Computed values

Calculations on interstitial Li in rock-salt CaSe (space group Fm-3m) (in the growth that favours it most) with r²SCAN+rVV10 with HSE06 band edges yield a defect formation energy ΔH_D,q (q = +1, E_F = E_V) of -1.60 eV and a defect formation energy ΔH_D,q (q = 0, E_F = E_V) of 1.32 eV.
Calculations on the (100) surface of TiSb2 (space group I4/mcm) (ending in Sb over Ti) with r²SCAN yield an isotropic surface stress f (tensile positive) of 0.4 N/m.
With HSE06, we obtain for a pair made of hafnium-site yttrium and hafnium-site tantalum in HfO₂ (space group Pca2₁, orthorhombic) (remark: some electrons of Ta_Hf–Y_Hf(-4) may be the host's own) a total spin moment for q = -4 of 0 Bohr magnetons.
With r²SCAN+rVV10, we obtain for the (121) surface of C4H14MnN8O6 (space group P-1) (ending in H over H, O, H and CHNO2) an isotropic surface stress f (tensile positive) of 0.7 N/m.
Calculations on the zinc vacancy in Mg₂HgZnSe₄ (space group I4̄2m, tetragonal) with r²SCAN+rVV10 with HSE06 band edges (remark: further charges may be stable) yield a N_unpaired (q = +2) of 0.00, a N_unpaired (q = 0) of 0.00, a N_unpaired (q = -1) of 1 and a N_unpaired (q = -2) of 0.00.
With HSE06, we obtain for Sn on In's site next to interstitial H in bixbyite In2O3 (space group Ia-3) a binding energy E_b (Fermi level at the host's own trapped hole's level, positive means attraction) of -0.31 eV, a binding energy E_b (Fermi energy at mid-gap, positive means attraction) of -0.31 eV, a binding energy E_b (Fermi energy at the conduction band edge, positive means attraction) of -0.31 eV and a binding energy E_b (neutral pair from neutral constituents, positive means attraction) of -0.31 eV.
With r²SCAN, we obtain for AmPd₂Pt₃ (space group P6/mmm, hexagonal) a magnitude of the Am spin magnetic moment with spin-orbit coupling of 6.02 Bohr magnetons.
Calculations on an YNiGaGe₂(131) slab (space group Cmmm, orthorhombic) (top layer NiGaGe₂, then 2 Y) with r²SCAN yield a surface energy σ of 1.08 J/m2.
With HSE06, we obtain for a selenium-on-aluminum antisite in chalcopyrite CuAlSe₂ a (+/0) CTL above the VBM of 0.37 eV, a (+/0) CTL below the CBM of 1.91 eV, a (0/-) CTL above the VBM of 0.94 eV, a (0/-) CTL below the CBM of 1.34 eV, a (-/2-) CTL above the VBM of 1.72 eV and a (-/2-) CTL below the CBM of 0.56 eV.
Calculations on the (110) surface of CuCr2O4 (space group I41/amd) (ending in half a plane of Cu over 2 O) with r²SCAN yield a site-projected magnetic moment of the outermost Cu atoms of 0.01 Bohr magnetons.
With r²SCAN, we obtain for Hf2NbC3 (space group P-3m1) a N(E_F) including spin-orbit coupling of 0.25 per eV per atom and a cohesive energy with SOC of 7.83 eV per atom.
With r²SCAN+rVV10, we obtain for YUSe₄ (space group C2/m, monoclinic) a ΔE_f of -1.63 eV per atom.
Calculations on a hydrogen interstitial in trirutile-type Li₂GeF₆ (growth conditions giving the lowest defect formation energy) with r²SCAN with HSE06 band edges yield a defect formation energy ΔH_D,q (q = +1, E_F = E_V) of -3.17 eV, a defect formation energy ΔH_D,q (q = 0, E_F = E_V) of 3.21 eV and a defect formation energy ΔH_D,q (q = -1, E_F = E_V) of 9.39 eV.
With r²SCAN, we obtain for Clᵢ migration in rhombohedral LiTaO₃ (+1 charge state) (remark: this method missed its lab check) a migration energy for three-dimensional diffusion of 0.92 eV.
Calculations on selenium-site fluorine in rock-salt MgSe (growth conditions giving the lowest defect formation energy) with r²SCAN with HSE06 band edges yield a defect formation energy ΔH_D,q (q = +1, E_F = E_V) of -0.91 eV, a defect formation energy ΔH_D,q (q = 0, E_F = E_V) of 1.73 eV and a defect formation energy ΔH_D,q (q = -1, E_F = E_V) of 4.98 eV.
Calculations on a SrRuO₃(001) slab (space group P2₁/m, monoclinic) (top layer O, then Sr, from the bulk band edges) with HSE06 yield an E_vac − E_VBM of 5.98 eV.
With HSE06, we obtain for a NaHF₂(010) slab (space group Pnnm, orthorhombic) (top layer F, then NaH, from the bulk band edges) an E_vac − E_VBM of 10.32 eV.
Calculations on a dilute Al solute in vasilite (Pd₁₆S₇) with r²SCAN (remark: it replaces Pd) yield an enthalpy of dissolution per solute atom at saturation of 0.81 eV and a volume difference relative to the pure host of 0.1 Å³ per solute atom.
With r²SCAN with HSE06 band edges, we obtain for cuprite-type Ag₂O a p-type Fermi-level pinning energy relative to the valence band maximum of -0.39 eV and an E_C − E_F at the n-type dopability limit of -0.48 eV.
Calculations on K vacancy in K2GeAs2 (space group Ibam) (in the growth that favours it most) with r²SCAN+rVV10 with HSE06 band edges (remark: further charges may be stable) yield an energy of defect formation with the Fermi level at the gap centre of 0.84 eV.
With r²SCAN, we obtain for Ga and Ge on each other's sites in FeGaGe (space group Fddd, orthorhombic) (charge: 0) a formation energy of a pair of neighbouring anti-site defects of -0.02 eV.
With r²SCAN with HSE06 band edges, we obtain for an oxygen self-interstitial in SrCaO₂ (space group I4₁/amd, tetragonal) a photoluminescence linewidth at 300 K for recombination of a valence-band hole with the defect in charge state -2 of 0.69 eV.
With r²SCAN, we obtain for an Ag₂F₅(11̄0) slab (space group P1̄, triclinic) (top layer Ag, then 2 F and, on the other side, top layer F, then F and Ag₂F₂) a γ_avg of 0.32 J/m2 and a tensile surface stress averaged over both faces and all in-plane directions of -0.2 N/m.
With r²SCAN with HSE06 band edges, we obtain for zinc-site silver in wurtzite ZnO (space group P6₃mc, hexagonal) (growth conditions giving the lowest defect formation energy) (remark: further charges may be stable) an energy of defect formation with the Fermi level at the gap centre of 2.09 eV.